When TiSeTe (F-43m, #216) is calculated with PET-OMAD-S (machine-learned potential), the Voigt–Reuss–Hill shear modulus is 16.87 GPa, the Young's modulus (Voigt–Reuss–Hill average) is 45.07 GPa, the C11 is 66.72 GPa, the C12 is 35.15 GPa, the C44 is 17.64 GPa and the Poisson's ratio (Voigt–Reuss–Hill average) is 0.336. We ran MACE-MPA-0 (machine-learned potential) on Ga3ZnPt4Ge4 (P-43m, #215) and found that its lowest zone-centre optic mode frequency (negative when imaginary) is 60.07 cm^-1. When Cd2ZnMgTe4 (Pm, #6) is calculated with r2SCAN meta-GGA, the static ε_r is 9.6. We ran r2SCAN meta-GGA on CuPdMgSi (F-43m, #216) and found that its near-Fermi-level density of states (DOS, window half-width ≈ 0.2 eV) is 0.250 states/eV per atom and its mean Fermi velocity ⟨v_F⟩ is 10.11 10⁵ m/s. When AsCrF6 (R-3, #148) is calculated with HSE06 hybrid DFT, the lowest zone-centre optic mode frequency (negative when imaginary) is 81.12 cm^-1. When Mg3HgSeTe3 (Amm2, #38) is calculated with MS0, the formation enthalpy is -0.88 eV/atom. When WSn3SSe7 (Pm, #6) is calculated with r2SCAN meta-GGA, the near-Fermi-level density of states (DOS, window half-width ≈ 0.4 eV) is 0.259 states/eV per atom. We ran PET-OMat-S (machine-learned potential) on NbAlSr2O6 (Fm-3m, #225) (-0.8% strain applied along the [110] axis) and found that its energy relative to the unstrained structure is 0.621 meV/atom and its uniaxial stress σ (positive in tension) is -2.057 GPa. We ran MS2 on Pt (Cmcm, #63) and found that its near-Fermi-level density of states (DOS, window half-width ≈ 0.2 eV) is 1.538 states/eV per atom and its mean Fermi velocity ⟨v_F⟩ is 4.447 10⁵ m/s. We ran HSE12s on GaAu2Ca2 (C2/m, #12) and found that its theoretical band gap is 0.00 eV. When Zn3HgS3Se (Pm) is calculated with vdW-DF3-opt2, the formation enthalpy is -0.64 eV/atom. We ran r2SCAN meta-GGA on In2C3N6 (C2/m, #12) (+1.5% strain applied along the [100] axis) and found that its theoretical minimum direct band gap is 1.802 eV. When Zn4Cd3Se7 (R3m, #160) (+1% equibiaxial strain in (0001)) is calculated with r2SCAN meta-GGA, the energy relative to the unstrained structure is 1.605 meV/atom and the average of the two in-plane principal stresses (tension taken as positive) is 1.004 GPa. We ran DFT (PBEsol) on Bi2ScLi3 (P-3m1, #164) and found that its crystallographic density D_x is 6.535 g/cm^3, its average nearest-neighbor distance is 2.802 angstrom, its a is 4.543 angstrom, its c-axis lattice parameter is 6.879 angstrom and its avg. NN distance at the Sc site (14 neighbors) is 3.314 angstrom. We ran DFT (PBEsol) on AuLi4Br5 (R3m, #160) and found that its direction-averaged hole mass m_h (harmonic mean) is 0.863 mₑ. We ran WC on SnZnCa (C2/m, #12) and found that its formation enthalpy is -0.48 eV/atom. We ran HSE06 hybrid DFT on BiZrLi (P4/nmm, #129) and found that its bulk modulus K is 38 GPa. When NiTiGe (P4/nmm, #129) is calculated with DFT (PBEsol) (remark: without LO-TO splitting), the highest-frequency Γ mode without LO–TO splitting is 311 cm^-1. When NiScF6 (R-3, #148) is calculated with PET-OMat-S (machine-learned potential) (remark: doubtful: the cell is unstable against strain in DFT), the Voigt–Reuss–Hill shear modulus is 30.44 GPa, the Young's modulus (Voigt–Reuss–Hill average) is 64.69 GPa, the Poisson's ratio (Voigt–Reuss–Hill average) is 0.062, the v_L (polycrystal) is 4.464 km s⁻¹, the shear sound speed (polycrystalline) is 3.050 km s⁻¹ and the Debye characteristic temperature from elastic data is 412.4 K. We ran MS-B86bl on BiHfTi2 (P4/mmm, #123) (same cell size and shape as Ti2TaBi) and found that its near-Fermi-level density of states (DOS, window half-width ≈ 0.2 eV) is 1.075 states/eV per atom and its mean Fermi velocity ⟨v_F⟩ is 2.472 10⁵ m/s. We ran DFT (PBEsol) on Zn4MoTi (P4/mmm, #123) (remark: without LO-TO splitting) and found that its highest-frequency Γ mode without LO–TO splitting is 242 cm^-1. When Cd2Si2PSb3 (C2, #5) is calculated with HISS+SOC, the cell volume per atom is 27.3 Å³ per atom. We ran r2SCAN meta-GGA on Al3Rh2Mo (P4/mmm, #123) and found that its near-Fermi-level density of states (DOS, window half-width ≈ 0.2 eV) is 0.660 states/eV per atom. When AuNbTi (P4/nmm, #129) (at 8 GPa) is calculated with r2SCAN meta-GGA, the relative change in volume ΔV/V_0 is -4.461 %.